tetragonal lanthanum magnesium iridium antimonide (La2MgIr3Sb4) (space group P-4m2)
functional: r2SCAN
imaginary part of the interband dielectric function at 0.5 eV: 38
imaginary part of the interband dielectric function at 0.75 eV: 23
imaginary part of the interband dielectric function at 1 eV: 22
imaginary part of the interband dielectric function at 1.25 eV: 16
imaginary part of the interband dielectric function at 1.5 eV: 13
imaginary part of the interband dielectric function at 2 eV: 13

cubic ScTiRuIr intermetallic (space group F-43m)
functional: r2SCAN
N(EF) with SOC: 0.11 per eV per atom
cohesion energy calculated with SO coupling: 6.21 eV atom⁻¹

tetragonal LiWPt6 intermetallic (space group P4/mmm)
functional: r2SCAN
bare conduction-electron plasma energy Ep: 3.52 eV
lowest of the three principal unscreened plasma energies: 2.91 eV
solar energy absorption of an opaque layer: 36 %
daylight transmission at 10 nm thickness: 10 %
bandwidth of hyperbolic dispersion: 0.00 eV
avg. Im ε_inter for λ from 800 to 2500 nm: 51

Cs2Tl3Cl5 (space group C2/m)
functional: r2SCAN+rVV10
chlorine 3p band centre (filled states only, valence band top at zero): -1.64 eV

triclinic C9H10N4O3 (space group P-1)
functional: r2SCAN+rVV10 shifted to the HSE06 gap
refractive index at 589 nm for light polarized at 12° to b: 1.69
RI at 589 nm (8° from the c axis): 1.76
index of refraction at 589 nm along a principal axis tilted 37° from a: 2.10

orthorhombic hafnium copper carbide (Hf4CuC2) (space group Cmcm)
functional: r2SCAN
enthalpy of formation: -0.7 eV atom⁻¹

monoclinic Fe3NiPt2 intermetallic (space group C2/m)
functional: r2SCAN
shortest Fe–Fe distance: 2.53 angstrom
dNN(Fe–Ni): 2.56 angstrom
dNN(Ni–Pt): 2.58 angstrom

monoclinic RbCuCrTe2S (space group P21/m)
functional: r2SCAN+rVV10
avg. Bader vol. (Rb): 27.3 Å3
avg. Bader vol. (Cu): 14.3 Å3
avg. Bader vol. (Cr): 10.8 Å3
avg. Bader vol. (Te): 38.2 Å3
avg. Bader vol. (S): 25.1 Å3

cubic ScCrNi4 intermetallic (space group F-43m)
functional: r2SCAN+SOC
orbital moment per Cr atom (M ∥ a): -0.019 Bohr magnetons
orbital moment per Ni atom (M ∥ a): 0.034 Bohr magnetons

Rh2S2IBr (space group Cm)
functional: r2SCAN+rVV10
hole effective mass along b: 0.80 m0
hole effective mass at 4 degrees from the crystallographic a direction: 1.8 m0
hole effective mass at 4 degrees from the direction perpendicular to the ab plane: 3.3 m0

Sr2YbS3 (space group P-3m1)
functional: r2SCAN+rVV10
avg. Bader vol. (Sr): 18.4 Å3
avg. Bader vol. (Yb): 16.3 Å3
avg. Bader vol. (S): 32.5 Å3

monoclinic Pa2BrCl8 (space group C2/m)
functional: r2SCAN+rVV10
dNN(Pa–Cl): 2.49 angstrom
dNN(Pa–Br): 2.88 angstrom

ScZr2Ag (space group Pmma)
functional: r2SCAN
ωp: 2.98 eV
√⟨v_F²⟩: 3.13 ×10⁵ m/s
ρ0λ product: 18.6 ×10⁻¹⁶ Ω m²
smallest principal plasma frequency: 2.50 eV
Drude plasma energy (maximum over directions): 3.24 eV
ρ0λ along the best axis: 15.0 ×10⁻¹⁶ Ω m²

Ba2In4GaGe3 (space group P-4m2)
functional: r2SCAN
remark: metallic, and in good metals electrons carry most of the heat
K/G: 4.42
longitudinal speed of sound: 3.12 km/s
vt: 1.30 km/s
average acoustic velocity: 1.47 km/s
TD: 146 K
theoretical minimum κL: 0.35 W/mK

cubic K2SiH6 (space group Fm-3m)
functional: r2SCAN
volume: 13 A^3/atom

CsCl-type TmZn
functional: r2SCAN
avg. Bader vol. (Tm): 17.5 Å3
avg. Bader vol. (Zn): 25.1 Å3